Computed values

Calculations on CH3|Ge4|CN with 11.5×10¹² holes per cm² with Quantum ESPRESSO (PBE, charged gate) yield a gate voltage of 0.130 V and a capacitance equivalent thickness of 1.72 nm. With r²SCAN+rVV10, we obtain for orthorhombic potassium tungsten phosphide K3WP3 (space group Cmc21, No. 36) a ρ of 3.00 g/cm^3, a cohesive energy per atom of 3.55 eV/atom and a D(EF) of 0.199 per eV per atom. With r²SCAN+rVV10, we obtain for tetragonal Li-Nb-Rh compound Li2Nb2Rh3 (space group I4/mmm, No. 139) a modulus of volume elasticity of 68 GPa, a modulus of rigidity of 27 GPa and a Young's modulus of 71 GPa. With our DFT code (PBEsol), we obtain for BN: monolayer hexagonal BN with 2 C and 2 O added, structure 7c6a8a an E − E_initial of -1.67 eV. Calculations on tetragonal LiOH (space group P42, No. 77) with DFT (r2SCAN) yield a magnetic moment per atom of 0.00 μB per atom. With hybrid DFT (HSE06), we obtain for NbO2Br (space group Pbcm) a calculated direct gap Eg^dir of 2.70 eV. Calculations on tetragonal cerium cobalt silicide CeCoSi (space group P4/nmm, No. 129) with DFT (PBE) yield a magnetic moment per atom of 0.40 μB per atom. With hybrid DFT (HSE06), we obtain for orthorhombic SbO(AsO4) (space group P212121, No. 19) a calculated energy band gap of 4.09 eV.